Simulation summary

Compound & Symmetry & Case & Functional & Remark & Result \\
\hline
CuCoAl2(110) & P4/mmm & 8.0 Å film & DFT (LDA) & - & density of states within about 0.2 eV of the Fermi level 0.534 states/eV per atom \\
ordered Mg0.75Cd0.25 & - & film, in (111) orientation,, about 8 Å thick & DFT (LDA) & doubtful & density of states within about 0.2 eV of the Fermi level 0.546 states/eV per atom \\
Ag3Cd(0001) & P6_3/mmc & 7.1 Å film & DFT-PBEsol & - & density of states within about 0.2 eV of the Fermi level 0.326 states/eV per atom \\
Ti2CoCu(010) & P2_1/m & 6.0 Å film & DFT-PBEsol & - & density of states within about 0.2 eV of the Fermi level 0.841 states/eV per atom \\
Co2NiSi6(10-10) & P-3m1 & 13.1 Å film & DFT-PBE & - & density of states within about 0.2 eV of the Fermi level 0.385 states/eV per atom \\
tin antimonide (SnSb) & I-4m2 & - & DFT-PBE & - & density of states within about 0.2 eV of the Fermi level 0.536 states/eV per atom \\
wolfram (W) & - & (110) surface plane, 6.8 Å film & DFT-PBE & - & density of states within about 0.2 eV of the Fermi level 0.906 states/eV per atom \\
CaBeTiPb2(100) & P4/nmm & 9.0 Å film & DFT-PBE & - & density of states within about 0.2 eV of the Fermi level 0.428 states/eV per atom; largest spin moment on one atom 0.000 μB \\
TaN & P-62m & (10-11) surface, 9.7 Å film & DFT-PBE & - & density of states within about 0.2 eV of the Fermi level 0.344 states/eV per atom \\
NbS2 & R-3m & - & PBE+D3(BJ) & - & density of states within about 0.2 eV of the Fermi level 0.563 states/eV per atom; mean Fermi velocity 4.577 10⁵ m/s \\
MnCo & P-6m2 & (11-20) surface, 7.3 Å film & DFT-PBEsol & doubtful & density of states within about 0.2 eV of the Fermi level 2.028 states/eV per atom \\
Au4Ag & C2/m & - & PBE+D3 & - & density of states within about 0.2 eV of the Fermi level 0.273 states/eV per atom \\
Pd6Ge2Si(10-10) & P-62m & 17.4 Å film & DFT (LDA) & - & density of states within about 0.2 eV of the Fermi level 0.272 states/eV per atom \\
AgNiIn(100) & I4mm & 9.4 Å film & RPBE & - & density of states within about 0.2 eV of the Fermi level 0.626 states/eV per atom \\
CCOC (Ca2CuO2Cl2) & I4/mmm & - & DFT-PBEsol & - & density of states within about 0.2 eV of the Fermi level 0.120 states/eV per atom \\
Ni3IrGe2Si2 & I4mm & (100) surface, 9.3 Å film & DFT-PBE & - & density of states within about 0.2 eV of the Fermi level 0.415 states/eV per atom \\
ordered Hf0.25Ti0.75N & C2/m & - & DFT-PBEsol & - & density of states within about 0.2 eV of the Fermi level 0.399 states/eV per atom \\
MgTiB4 & P6/mmm & - & DFT (LDA) & - & density of states within about 0.2 eV of the Fermi level 0.138 states/eV per atom; shear modulus (Hill average) 163.5 GPa; Young's modulus (Hill average) 386.5 GPa; elastic constant C11 599.8 GPa; elastic constant C12 50.07 GPa; elastic constant C13 51.53 GPa \\
ordered In0.5Ga0.5Se(110) & P4/mmm & 5.7 Å film & PBEsol+D3(BJ) & - & density of states within about 0.2 eV of the Fermi level 0.337 states/eV per atom \\
NiAs-type AuSn(11-20) & - & 4.3 Å film & DFT-PBE & - & density of states within about 0.2 eV of the Fermi level 0.439 states/eV per atom \\
ordered Mg0.25Cd0.75 & - & film, in (0001) orientation,, about 10 Å thick, with Li for the outermost Mg & DFT-PBE & doubtful & density of states within about 0.2 eV of the Fermi level 0.342 states/eV per atom \\
PdCoO2 delafossite(11-20) & - & 4.3 Å film & DFT-PBEsol & - & density of states within about 0.2 eV of the Fermi level 0.978 states/eV per atom \\
CuAuSn & - & (001) film, about 13 Å thick ({001} on the underlying tetragonal axes) & DFT (r2SCAN) & - & density of states within about 0.2 eV of the Fermi level 0.388 states/eV per atom \\
BiTaSe4 & Cm & 2D form, 1 layer & DFT (LDA) & - & density of states within about 0.2 eV of the Fermi level 0.278 states/eV per atom \\
CoAuSi2(100) & Pmn2_1 & 7.0 Å film & DFT-PBE & - & density of states within about 0.2 eV of the Fermi level 0.575 states/eV per atom \\
nickel monosilicide (NiSi) & - & film, in (001) orientation,, about 11 Å thick & DFT-PBE & - & density of states within about 0.2 eV of the Fermi level 0.416 states/eV per atom \\
NbSiAs & - & (100) film, about 10 Å thick, with Ge for the outermost As & WC & - & density of states within about 0.2 eV of the Fermi level 0.536 states/eV per atom \\
AuCuSn2(001) & Pnnm & 8.8 Å film & optB88-vdW & doubtful & density of states within about 0.2 eV of the Fermi level 0.376 states/eV per atom \\
Pt3Au(001) & C2/c & 6.9 Å film & DFT-PBEsol & doubtful & density of states within about 0.2 eV of the Fermi level 1.589 states/eV per atom \\
RuNi2Si6(100) & I4/mmm & 7.8 Å film & DFT-PBEsol & - & density of states within about 0.2 eV of the Fermi level 0.430 states/eV per atom \\
MnP-type chromium(III) phosphide(100) & Pnma & 8.0 Å film & DFT (r2SCAN) & - & density of states within about 0.2 eV of the Fermi level 0.625 states/eV per atom; spin polarisation near the Fermi level -9.77 %; largest spin moment on one atom 2.221 μB \\
ordered Hf0.2Ti0.8N(001) & Immm & 22.7 Å film & DFT-PBE & - & density of states within about 0.2 eV of the Fermi level 0.432 states/eV per atom \\